DFT results

Crystal; Space group; Case; Theory; Remark; Result
Co(0001) at zero adsorbate coverage; -; etch step CHF3(g) → CHF2 (on 2 Co) + F (on 3 Co) (CHF3 breaking its C-F bond), surface area of 0.84 nm² per cell; transition-state theory on RPBE//r2SCAN+rVV10; not checked against measurements; "log10 of the rate of crossing the barrier in s⁻¹ (from the gas at 1 Torr, per free site, 25 °C) -26.6; log10 of the rate of crossing the barrier in s⁻¹ (from the gas at 1 Torr, per free site, 250 °C) -13.7; log10 of the rate of crossing the barrier in s⁻¹ (from the gas at 1 Torr, per free site, 600 °C) -6.6"
TaN; P-6m2; Cu on N's site; PBEsol on r2SCAN geometries; "not checked against measurements; may not be converged with the cell's size"; solution energy (against bulk Cu and N2) 8.81 eV
monoclinic (P21/c) HfO2 with V on 12.5% of the cation sites and N on 6.25% of the anion sites; -; stress-free, one quasi-random Hf28V4O60N4 cell; r2SCAN+rVV10; -; "mean Bader charge of V 2.19 e; mean Bader charge of Hf 2.71 e; mean Bader charge of O -1.33 e; mean Bader charge of N -1.18 e"
H diffusing outward at the Si-terminated (111) surface of TiSi2 in the C54 structure; -; axes a < b < c, the most weakly bound atom of an adsorbed layer of 10.3 H atoms/nm² (7 per cell), with the others left on the surface, from its most stable site up to 2.15 Å deep to that on the surface; r2SCAN+rVV10 on rescaled rev-vdW-DF2 geometries; "not checked against measurements; the clean surface is partly reconstructed; the shallow and deep sites lie at nearly one depth; the layer reconstructs the surface, and other reconstructions may be lower"; overall barrier (without zero-point energy) 0.47 eV
a-In–Ga–Zn–O with cation ratio In:Ga:Zn = 2:2:1; -; O atom (bonded to 3 In and 1 Ga at 1.87 to 2.44 Å), pristine, quenched model 4; r2SCAN; "such values missed their lab check; a learned potential made the glass"; "quadrupole coupling C_Q of ¹⁷O 2.63 MHz; field-gradient asymmetry η 0.44"
the gas-phase abstraction Ga(C2H5)3 + H → Ga(C2H4)(C2H5)2 + H2; -; -; ωB97M-V//ωB97X-D3(BJ); -; "Eckart tunneling factor at the highest transition state (100 °C) 1.5; Eckart tunneling factor at the highest transition state (200 °C) 1.3; Eckart tunneling factor at the highest transition state (300 °C) 1.2; Eckart tunneling factor at the highest transition state (400 °C) 1.1"
InAs (F-43m) with Se on 6.25% of the As sites (1.1×10²¹ cm⁻³); -; periodic array of neutral dopants, at the undoped r2SCAN+rVV10 lattice, no spin-orbit coupling; r2SCAN; the same calculation in HSE06 missed its lab check; calculated change in the band gap on doping (between the host-like band edges) -0.014 eV
monoclinic HfO2; -; Sn on the Hf site neighboring an interstitial F atom, defect charge of -1; r2SCAN; such values missed their lab check; "initial-state O 1s binding-energy shift from the perfect crystal (one atom 0.2 Å from the defect's centre) -0.24 eV; initial-state O 1s binding-energy shift from the perfect crystal (mean over 2 atoms 2.5 Å from the defect's centre) -0.47 eV; initial-state O 1s binding-energy shift from the perfect crystal (one atom 2.6 Å from the defect's centre) -0.31 eV; initial-state O 1s binding-energy shift from the perfect crystal (mean over 2 atoms 2.9 Å from the defect's centre) -0.16 eV; initial-state O 1s binding-energy shift from the perfect crystal (one atom 3.1 Å from the defect's centre) -0.07 eV; initial-state O 1s binding-energy shift from the perfect crystal (one atom 3.3 Å from the defect's centre) -0.26 eV"